First-principles data

AgCuCdGeSe4 [I-4] by HSE06 hybrid DFT → theoretical band gap 1.0 eV
Ag2ZnSnTeS3 [Cm] by HSE06 hybrid DFT → theoretical direct gap E_g^dir 0.90 eV, theoretical E_g^SOC 0.89 eV
CsRb2Sb2Cl9 [P-3m1] by r2SCAN+rVV10 → bulk modulus 17 GPa
La4Ir6O19 [I23] by DFT (PBEsol) → atomic volume 13 A^3/atom
La2TlIn (111) surface [P4/mmm] by r2SCAN meta-GGA → electron work function 3.2 eV
Ba2TaO4 [I4/mmm] by r2SCAN meta-GGA → shear modulus μ 57 GPa, Young's modulus (Y) 148 GPa
Hf3AuN [Pm-3m] by HSE06 hybrid DFT → theoretical band gap 0.0 eV
Gd3InO6 (111) surface [Ia-3], on: cation by r2SCAN meta-GGA (remark: with the H2O and NH3 split) → E_ads(H2O) − E_ads(NH3) on a metal or metalloid ion -0.79 eV
Sr12HgCo5Si12O42 [P1] by r2SCAN+U → atomic volume 14 A^3/atom
RhAu8 [I4/mmm] by r2SCAN+rVV10 → bulk modulus 176 GPa
BaW31 [Fm-3m] by DFT (PBEsol) → net magnetization 0.0 μB/atom
potassium monophosphide [P2_12_12_1] by r2SCAN meta-GGA → Fröhlich coupling constant for electrons 1.96, large electron polaron binding energy 37.6 meV, electron large-polaron effective mass 0.957 m₀, dimensionless Fröhlich parameter α (holes) 2.77, binding energy of the large hole polaron 54.2 meV, effective mass of the large hole polaron 2.343 m₀
Cs3As2Cl9 [P-3m1] by r2SCAN+rVV10 → E_f -1.6 eV/atom
sodium silicide [C2/c] by G0W0 with the Wannier-Mott model (from r2SCAN) (remark: estimated for the indirect exciton, with the direct one at 2.08 eV, and with the binding by the Wannier-Mott model) → theoretical G0W0+BSE optical gap 2.00 eV
Ba(BF4)F [Pmn21] by r2SCAN meta-GGA → net magnetization 0.0 μB/atom
Chevrel phase CaMo6S8 (11-20) surface by r2SCAN meta-GGA (remark: on (11−20), C next to Mo, H to Mo and S) → activation barrier E_a for CH4(ads) dissociation calculated with the r2SCAN functional 1.52 eV, dissociative adsorption barrier of gas-phase CH4 (r2SCAN) 1.266 eV, E_TS for CH4 dissociation in r2SCAN 1.27 eV